Q: What does hybrid DFT (HSE06) give for V₄CrNi intermetallic (P4/mmm)?
A: The density of states within about 0.2 eV of the Fermi level is 0.800 states/eV per atom.

Task: estimate the DFT-PBEsol result for Zr₄C₃N (Cmmm).
Answer: phonon-limited resistivity at 300 K 15 μΩ cm

Q: What does HISS+SOC give for titanium zinc nitride (Ti₃ZnN) (Pm3̄m)?
A: The volume is 13 Å³/atom.

Task: estimate the r2SCAN+D3(BJ) result for beryllium cadmium oxide (BeCd₃O₄) (I4̄2m) (remark: doubtful).
Answer: mean electronic relative permittivity 5.139 and long-wavelength refractive index (mean over directions) 2.267

Task: estimate the DFT-PBEsol result for cadmium indium nitride (Cd₂InN) (R3̄m) (at the lattice parameters of Mg₂InN) (remark: doubtful).
Answer: Drude plasma energy (along c) 3.676 eV and resistivity times mean free path, ρλ (along c) 25.07 10⁻¹⁶ Ω m²

Q: What does LAK give for Cs2HfBr2I4 (C2/m) (on the lattice of Tl2HfBr2I4)?
A: The calculated smallest direct gap is 2.611 eV.

Q: What does MACE-MPA-0 (machine-learned potential) give for sodium manganese selenide (NaMnSe₂) (I4̄m2)?
A: The volume is 24 Å³/atom.

Q: What does PET-OMAD-S (machine-learned potential) give for Sc₃Ni₂Pt intermetallic (P3̄m1)?
A: The bulk modulus is 120 GPa.

Task: estimate the r2SCAN+D4 result for potassium rubidium bromide (K₃RbBr₄) (Cmmm) (at the lattice parameters of K₃RbCl₄).
Answer: lowest optical phonon at the zone centre (negative if imaginary) 29.19 cm⁻¹, mean electronic relative permittivity 2.627 and long-wavelength refractive index (mean over directions) 1.621

Q: What does DFT (r2SCAN) give for ScRuNiAl intermetallic (F4̄3m)?
A: The volume is 14 Å³/atom.

Q: What does r2SCAN+D3(BJ) give for NS₂O (P1̄) (remark: without LO-TO splitting)?
A: The top optical phonon is 1198 cm-1.

Task: estimate the DFT-PBEsol result for CrRh₂ intermetallic (P6₃/mmc).
Answer: density of states within about 0.2 eV of the Fermi level 0.795 states/eV per atom, shear modulus (Hill average) 155.2 GPa, Young's modulus (Hill average) 393.2 GPa, elastic constant C11 549.3 GPa, elastic constant C12 173.6 GPa and elastic constant C13 139.2 GPa

Task: estimate the SevenNet-0 (machine-learned potential) result for strontium silver selenide (SrAg₂Se₂) (P3̄m1).
Answer: lowest optical phonon at the zone centre (negative if imaginary) 48.58 cm⁻¹

Q: What does DFT (r2SCAN) give for KLaPbSeTe₂ (Cmcm) (remark: without LO-TO splitting)?
A: The top optical phonon is 144 cm-1.

Q: What does rev-vdW-DF2 give for ZrVS3Se (P3m1)?
A: The density of states within about 0.2 eV of the Fermi level is 0.331 states/eV per atom, the spin polarisation near the Fermi level is 70.60 % and the largest spin moment on one atom is 1.110 μB.

Task: estimate the DFT-PBEsol result for magnesium copper oxide (Mg₃CuO₄) (Pm3̄m).
Answer: volume 9 Å³/atom

Task: estimate the PET-OMat-S (machine-learned potential) result for Rh₂In₂Sn intermetallic (P3̄m1).
Answer: volume 20 Å³/atom

Task: estimate the DFT (r2SCAN) result for manganese oxide (MnO) (Cmc2₁) ((001) plane strained biaxially by -1%).
Answer: net moment 0.0 μB/atom

Task: estimate the DFT (r2SCAN) result for CoPt₃ intermetallic (I4/mmm).
Answer: lattice constant a 3.863 Å, lattice constant c 7.752 Å, density 18.50 g/cm³ and mean distance to the nearest neighbour 2.731 Å

Task: estimate the DFT-PBEsol result for O3-CoNaO₂ (R3̄m).
Answer: volume 9 Å³/atom

Task: estimate the DFT (r2SCAN) result for magnesium zinc oxide (MgZn₅O₆) (P31m).
Answer: lattice constant a 5.612 Å, lattice constant c 5.196 Å, density 5.240 g/cm³ and mean distance to the nearest neighbour 1.968 Å

Task: estimate the SG4 result for RbTaF6 (Fm-3m) (-1% uniaxial strain along [001]).
Answer: energy relative to the unstrained cell 0.576 meV/atom and uniaxial stress, positive in tension -0.342 GPa

Task: estimate the DFT (r2SCAN) result for barium copper arsenide (BaCu₂As₂) (P4/mmm).
Answer: density of states within about 0.2 eV of the Fermi level 0.376 states/eV per atom, Drude plasma energy (mean over directions) 4.505 eV, Drude plasma energy (in the basal plane) 4.710 eV, Drude plasma energy (along c) 4.065 eV, resistivity times mean free path, ρλ (mean over directions) 16.98 10⁻¹⁶ Ω m² and resistivity times mean free path, ρλ (in the basal plane) 15.46 10⁻¹⁶ Ω m²

Task: estimate the DFT-PBEsol result for indium iron bromide (InFeBr₆) (P1̄).
Answer: net moment 0.0 μB/atom

Task: estimate the PET-OMAD-S+D3(BJ) (machine-learned potential) result for CSe2 (Cmce) (at 6 GPa) (remark: doubtful: it relaxed to a cell whose proportions differ from the given one's by over 8%; without LO-TO splitting).
Answer: top optical phonon 1254 cm-1

Task: estimate the DFT-PBEsol result for Zn₃Sn intermetallic (R3̄m).
Answer: resistivity times mean free path, ρλ (mean over directions) 8.042 10⁻¹⁶ Ω m², resistivity times mean free path, ρλ (in the basal plane) 6.919 10⁻¹⁶ Ω m², resistivity times mean free path, ρλ (along c) 11.91 10⁻¹⁶ Ω m², Poisson's ratio (Hill average) 0.375, longitudinal speed of sound in a polycrystal 3.507 km/s and transverse speed of sound in a polycrystal 1.569 km/s

Q: What does DFT-PBEsol give for magnesium zinc sulfide (MgZn₂S₃) (P31m)?
A: The volume is 20 Å³/atom.

Task: estimate the DFT-PBEsol result for RhNi2AgAl4 (P4/mmm).
Answer: volume 13 Å³/atom

Task: estimate the hybrid DFT (HSE06) result for yttrium copper manganese germanide (YCuMnGe₂) (I4̄m2).
Answer: energy of formation -0.5 eV/atom

Task: estimate the GFN1-xTB (tight binding) result for Ga5NP4 (Imm2).
Answer: volume 20 Å³/atom

Q: What does DFT-PBEsol give for NaPN₂ (I4̄2d) (at the lattice parameters of CuPN₂)?
A: The lowest optical phonon at the zone centre (negative if imaginary) is 166.4 cm⁻¹, the mean electronic relative permittivity is 3.990, the long-wavelength refractive index (mean over directions) is 1.998 and the birefringence (extraordinary less ordinary index) is 0.110.

Q: What does PBEsol on HSE06 bands with spin–orbit coupling give for GeSi₃ (R3m) ((0001) plane strained biaxially by +0.8%) (remark: doubtful)?
A: The hole mobility at 300 K (mean over directions) is 1349 cm²/(V s), the hole mobility at 300 K (in the strained plane, on average) is 607.4 cm²/(V s) and the hole mobility at 300 K (normal to the strained plane) is 2831 cm²/(V s).